DFT results

- orthorhombic Rb31Ga(BF4)2Br24Cl6 (space group Cmm2, orthorhombic): r2SCAN+rVV10 B0 16 GPa
- rhombohedral ordered Ba0.5Sr0.5Te (space group R-3m, rhombohedral): r2SCAN+rVV10 B0 34 GPa
- orthorhombic Na2LaO(PO4) (space group Pna2_1, orthorhombic): DFT (PBEsol) B0 56 GPa
- MnGaAl2 (space group I4/mmm): DFT (r2SCAN) B0 86 GPa
- cubic Fe20Ge3B6 (space group Fm-3m, cubic): DFT (r2SCAN) B0 189 GPa
- triclinic FeW4(N3)23NF (space group P1, triclinic): r2SCAN+rVV10 B0 13 GPa
- Cu3Cd2Si (space group P4132): DFT (r2SCAN) B0 117 GPa
- garnet-type Na1.5Li1.5CrF6: r2SCAN+U B0 50 GPa
- monoclinic NiCo3Te8 (space group P2/m, monoclinic): DFT (r2SCAN) B0 68 GPa
- Ta2NbTe2 (space group I4/mmm): r2SCAN+rVV10 B0 68 GPa
- monoclinic Lu6Y6Ni2CuGa3Ge6 (space group P2_1/m, monoclinic): DFT (r2SCAN) B0 82 GPa
- tetragonal Y8Rh3Pd21 (space group P4mm, tetragonal): DFT (r2SCAN) B0 141 GPa
- ScInI6 (space group P-31m): DFT (r2SCAN) B0 7 GPa
- trigonal Ca2AcPI4 (space group P3m1, trigonal): DFT (r2SCAN) B0 12 GPa
- monoclinic AlNbCl8 (space group C2/m, monoclinic): r2SCAN+rVV10 B0 11 GPa
- CaPt2Ga2 (space group I4/mmm): DFT (r2SCAN) B0 111 GPa
- trigonal BaSn2Te2 (space group P-3m1, trigonal): r2SCAN+rVV10 B0 30 GPa
- Cd30SnSe21S11 (space group Cm): r2SCAN+rVV10 B0 51 GPa
- TbNi2Si2 (space group I4/mmm): DFT (r2SCAN) B0 147 GPa
- cubic Zr3Al2O (space group P4_132, cubic): DFT (r2SCAN) B0 144 GPa
- cubic BaAl3O(BO3)3 (space group P2_13, cubic): DFT (r2SCAN) B0 17 GPa
- rhombohedral Ba6BiSc(BO3)6 (space group R-3, rhombohedral): r2SCAN+rVV10 B0 86 GPa
- tetragonal TlCa7W8O32 (space group P-4, tetragonal): r2SCAN+U+rVV10 B0 87 GPa
- ZnGeO3 (space group P3112): DFT (r2SCAN) B0 167 GPa
- Ca2Y2Te5 (space group P-3m1): r2SCAN+rVV10 B0 31 GPa
- LiBaSrBiSe (space group P4/nmm): DFT (r2SCAN) B0 34 GPa
- CaCuSe4O10 (space group P-1): r2SCAN+U+rVV10 B0 25 GPa
- tetragonal Rb2Ba4Nb11O22 (space group I4/mmm, tetragonal): DFT (r2SCAN) B0 136 GPa
- triclinic Nb7V8AsO32 (space group P1, triclinic): r2SCAN+U B0 225 GPa
- orthorhombic perovskite CaCrO3: r2SCAN+U B0 195 GPa [experimental value: bulk modulus = 189 GPa (perovskite, 298 K, high-pressure x-ray diffraction)]
- rhombohedral Sc5Ta2C6F2 (space group R-3m, rhombohedral): DFT (r2SCAN) B0 108 GPa
- rhombohedral V3N2 (space group R-3c, rhombohedral): DFT (r2SCAN) B0 300 GPa